Within PBE+D3(BJ), monoclinic VPtTe4 (space group C2/m) is found to have a lattice constant a of 13.05 Å, a lattice constant b of 3.809 Å, a lattice constant c of 6.865 Å, a density of 8.528 g/cm³, a mean distance to the nearest neighbour of 2.694 Å and a β of the conventional cell of 120.3 °.
monoclinic Al4P3As (space group Cm) was studied in PET-OMat-S (machine-learned potential), where its shear modulus (Hill average) equals 44.57 GPa, its Young's modulus (Hill average) equals 112.5 GPa, its Poisson's ratio (Hill average) equals 0.263, its Vickers hardness (empirical estimate) equals 6.730 GPa, its longitudinal speed of sound in a polycrystal equals 7.212 km/s and its transverse speed of sound in a polycrystal equals 4.092 km/s.
tetragonal Sr2TiSnO6 (space group I4/m) was studied in DFT (PBE) (remark: without LO-TO splitting), where its top optical phonon equals 753 cm-1.
rhombohedral Ge4SnSiN8 (space group R3m) ((0001) plane strained biaxially by -0.5%) was studied in revPBE, where its hole mass (harmonic mean over directions) equals 0.729 m_e, its energy relative to the unstrained cell equals 0.873 meV/atom and its mean in-plane stress, positive in tension equals -2.643 GPa.
Within DFT (LDA), monoclinic Tl3AsSe2S (space group Cm) ((001) plane strained biaxially by +2.25%) (remark: doubtful: the gap is so narrow that the bands may be inverted) is found to have a hole mass (harmonic mean over directions) of 0.270 m_e.
Within r²SCAN+rVV10, tetragonal BaZn4Si3 (space group P4/mmm) is found to have a bulk modulus of 75 GPa.
Within DFT (LDA), trigonal InAlAsSb (space group P3m1) is found to have a lowest optical phonon at the zone centre (negative if imaginary) of 42.94 cm⁻¹.
trigonal VPtS2Se2 (space group P-3m1) ((0001) plane strained biaxially by +1.6%) was studied in PBE+D3(BJ), where its net moment equals 0.20 μB/atom.